bare W(110), reaction MoO2Cl2 → MoO2Cl* + Cl* at a full inhibitor layer of butylphosphonic acid (bound by BuPO3H2 → PC4H10O3* + ½ H2; 5.4 per nm²), 1.48 nm² cell
functional: rev-vdW-DF2//r2SCAN+rVV10
remark: not checked against measurements; a product has no bond to the surface, and might desorb; includes a rearrangement of the surface; the inhibitors move aside, over an unknown barrier
reaction energy (from the separated reactants to the adsorbed products): -0.56 eV

RhCl<sub>2</sub>* → RhCl* + Cl* on Rh(211) with 3.7 × 10¹⁴ Cl atoms/cm² present beforehand, 1.07 nm² cell
functional: r2SCAN+rVV10//rev-vdW-DF2
remark: this method puts whole depositions too far uphill; the slab's lower magnetic state isn't used
reaction energy (each species adsorbed separately): -0.02 eV

hydrogenated amorphous silicon nitride (SiN:H) with 20% H (modelled as Si44N62H26), reaction Si-N + H2S → Si-SH + H-N of one molecule with one Si-N bond, at one 1.79 Å bond picked for a low transition state, for a low product and as typical, with the attacked Si bonded to 1 H and 3 N, and the leaving N to 1 H and 2 Si at angles of 109° and 136° to the bond
functional: r2SCAN on r2SCAN+rVV10 geometries
remark: the same calculation in r2SCAN+rVV10 missed its lab check on reaction energies; the glass is a bond-switching model; includes a lasting rearrangement of the glass
reaction energy (from the free gas and the empty glass, negative if favourable): -0.71 eV

a-Si<sub>3</sub>N<sub>4</sub> surface bearing 4.3 NH<sub>2</sub> groups and 4.3 NH groups per nm², reaction [C4H10O3Si]H* + HfCp(NMe2)3 → [C4H10O3Si]Hf(C5H5)(NMe2)2* + HNMe2 (HfCp(NMe2)3 = (cyclopentadienyl)tris(dimethylamido)hafnium) at a full inhibitor layer of butyltrihydroxysilane (bound by Si(nBu)(OH)3 + NH2* → SiC4H11O3* + NH3; 3.4 per nm²), 1.16 nm² cell
functional: optB88-vdW//r2SCAN+rVV10
remark: not checked against measurements; its edge-sharing tetrahedra may be unusually reactive; one patch of a glass that a learned potential made; the separated products may be too high; the slab has a lower form
reaction energy (from the separated reactants to the separated products): -0.80 eV

aminated monoclinic HfO2(001), with 3.8 bridging NH2 and 3.8 bridging OH per nm², etch step *Hf + *OH + HCl(g) → *Hf-Cl + H2O(g) (HCl turning OH into H2O), 1.06 nm² cell
functional: ωB97M-V//r2SCAN+rVV10
remark: not checked against measurements; other bonds change too; the surface is metastable, as it has a lower form
reaction energy (from the separated reactants to the separated products): 0.83 eV
reaction energy (from the separated reactants to the adsorbed products, before desorption): -1.45 eV
desorption energy of the gaseous product: 2.28 eV

the reaction Mo(CH3NCH2)* → Mo* + CH3NCH2* on Mo(111)
functional: rev-vdW-DF2
remark: this method puts whole depositions too far uphill
reaction energy (each species adsorbed separately): -0.06 eV

elementary step SiF<sub>3</sub>I* → SiF<sub>3</sub>* + I* on the Ni-terminated (100) surface of δ-Ni<sub>2</sub>Si (axes b < a < c)
functional: optB88-vdW//rev-vdW-DF2
remark: not checked against measurements
reaction energy (each species adsorbed separately): -1.48 eV

Co(0001) whose terrace holds 4.8 F atoms per nm², etch step *CoF + *F → CoF2(g) (the Co is an adatom, and takes F from the terrace), 0.84 nm² cell
functional: RPBE//r2SCAN+rVV10
remark: not checked against measurements; the initial surface has a lower form
reaction energy (to the adsorbed products, before desorption): -0.05 eV